[HSEsol] MoSeTe [P-6m2]: computed largest gap near EF = 0.785 eV, computed HOMO-LUMO energy gap ΔEHL = 0.785 eV